Computed values

When Co6GaSn (P4/mmm) is calculated with r2SCAN, the largest local moment is 2.15 Bohr magnetons, the magnetization is 1.149 T, the magnitude of the spin polarisation of the Fermi-level density of states is 49 % and the energy of the lowest non-ferromagnetic order relative to the ferromagnetic state is 72 meV per magnetic atom.
When FeSbTe (P2_1/c) is calculated with r2SCAN, the largest local moment is 1.51 Bohr magnetons, the magnetization is 0.00 T, the magnitude of the spin polarisation of the Fermi-level density of states is 0.00 % and the energy of the lowest non-ferromagnetic order relative to the ferromagnetic state is -44 meV per magnetic atom.
When YNiOs (Imma) is calculated with r2SCAN (remark: the magnetic order is undecided), the largest local moment is 0.20 Bohr magnetons, the magnetization is 0.05 T, the magnitude of the spin polarisation of the Fermi-level density of states is 14 % and the energy of the lowest non-ferromagnetic order relative to the ferromagnetic state is 1 meV per magnetic atom.
When B2 HfCo (Pm-3m) is calculated with r2SCAN, the largest local moment is 1.44 Bohr magnetons, the magnetization is 0.354 T, the magnitude of the spin polarisation of the Fermi-level density of states is 63 % and the energy of the lowest non-ferromagnetic order relative to the ferromagnetic state is 34 meV per magnetic atom.